DFT results

Crystal	Space group	System	Method	Remark	Result
W2MoS5Se	Cm	uniaxial strain ε = +1% along [010]	PBE+D3(BJ)	-	harmonic mean of the directional hole effective masses 0.663 m_e; strain energy 1.136 meV/atom; σ (uniaxial, tension positive) 2.124 GPa
SnSiGe2	I-42d	-	DFT-PBE	-	harmonic mean of the directional hole effective masses 0.071 m_e
TaVSe5	Pm	+2% biaxial strain in the (001) plane, other dimensions held	DFT (LDA)	doubtful: the gap is so narrow that the bands may be inverted	harmonic mean of the directional hole effective masses 1.547 m_e
Ga4SeS3	P3m1	(0001)-plane biaxial strain: +1%	PBEsol+D3	-	harmonic mean of the directional hole effective masses 0.294 m_e; strain energy 1.544 meV/atom; ⟨σ_∥⟩ (tension positive) 1.287 GPa
ZrPI	-	sheet	DFT-PBE	-	harmonic mean of the directional hole effective masses 0.337 m_e
Al2PAs	Cm	-	vdW-DF	-	harmonic mean of the directional hole effective masses 0.313 m_e
ZrSi2O6	C2	-	WC	-	harmonic mean of the directional hole effective masses 4.316 m_e
CSiO4	P-6m2	-	DFT-PBEsol	doubtful	harmonic mean of the directional hole effective masses 1.843 m_e
Lu2YSc3O9	P3m1	-	DFT-r2SCAN	-	harmonic mean of the directional hole effective masses 0.996 m_e
AgSbTi2O6	R3	under biaxial strain of -2.25% in the (0001) plane, other dimensions fixed	LDA+U	doubtful: it relaxed to a cell whose proportions differ from the given one's by over 8%	harmonic mean of the directional hole effective masses 2.397 m_e; strain energy 15.07 meV/atom; ⟨σ_∥⟩ (tension positive) -9.121 GPa
InAl3PAs3	Pm	-2.4% uniaxial strain along [001]	PBE+D4	-	harmonic mean of the directional hole effective masses 0.261 m_e
Ga4As3P	Cm	(001)-plane biaxial strain: -3%	DFT-PBEsol	-	harmonic mean of the directional hole effective masses 0.160 m_e; strain energy 18.89 meV/atom; ⟨σ_∥⟩ (tension positive) -4.663 GPa
SnSSe	Cc	uniaxial strain ε = -0.8% along [010]	DFT-PBEsol	doubtful	harmonic mean of the directional hole effective masses 0.422 m_e
WMoS2Se2	P3m1	-0.75% biaxial strain in the (0001) plane	PBE+D3(BJ)	-	harmonic mean of the directional hole effective masses 0.864 m_e; strain energy 1.878 meV/atom; ⟨σ_∥⟩ (tension positive) -1.990 GPa
TiPBr	P3m1	-	DFT-PBE	-	harmonic mean of the directional hole effective masses 1.214 m_e
Sc5AlIn2N8	P2	under biaxial strain of -2.25% in the (001) plane, other dimensions fixed	DFT-PBE	-	harmonic mean of the directional hole effective masses 0.528 m_e
Cs2AgYF6	Fm-3m	cell parameters taken from Cs2NaYF6	DFT-r2SCAN	doubtful	harmonic mean of the directional hole effective masses 2.458 m_e
Ti3Si5C8	P-4	cell parameters taken from Zr3Si5C8	DFT-r2SCAN	doubtful	harmonic mean of the directional hole effective masses 2.100 m_e
In6Ga2Te3Se5	Pm	-	DFT-PBE	doubtful: the gap is so narrow that the bands may be inverted	harmonic mean of the directional hole effective masses 0.126 m_e
Sr3HfTiO7	I4mm	-	DFT-PBEsol	-	harmonic mean of the directional hole effective masses 1.385 m_e
HfZrTi2O8	I-4	-	DFT-PBE	-	harmonic mean of the directional hole effective masses 1.808 m_e
Mg2ZnO3	P-3m1	uniaxial strain ε = +0.8% along [0001]	DFT-PBEsol	-	harmonic mean of the directional hole effective masses 1.063 m_e; strain energy 0.590 meV/atom; σ (uniaxial, tension positive) 2.337 GPa
In2SbBr	Cm	-	PBE+D3(BJ)	doubtful	harmonic mean of the directional hole effective masses 0.524 m_e
Sr2AlBiO6	Fm-3m	at p = 3 GPa	rev-vdW-DF2	doubtful	harmonic mean of the directional hole effective masses 0.969 m_e
SnCO4	Cc	-	DFT-PBEsol	doubtful	harmonic mean of the directional hole effective masses 7.468 m_e
AuInCl4	C2/m	-	PBE+D3	doubtful	harmonic mean of the directional hole effective masses 3.735 m_e
AlBN2	P-3m1	-	PBE+D3(BJ)	-	harmonic mean of the directional hole effective masses 2.551 m_e
α-germanium(II) selenide	-	uniaxial strain ε = -0.75% along [001]	DFT (LDA)	doubtful	harmonic mean of the directional hole effective masses 1.391 m_e
In5Al3P4As4	Cm	-	DFT-r2SCAN	-	harmonic mean of the directional hole effective masses 0.204 m_e
Ba2S3	I4_1md	uniaxial strain ε = +4.5% along [001]	WC	-	harmonic mean of the directional hole effective masses 1.345 m_e; strain energy 8.939 meV/atom; σ (uniaxial, tension positive) 2.211 GPa
YLuAl2O6	I-42m	-	DFT-PBEsol	doubtful	harmonic mean of the directional hole effective masses 1.006 m_e
InAl2Sb3	P3m1	at 4.5 GPa	DFT-r2SCAN	-	harmonic mean of the directional hole effective masses 0.185 m_e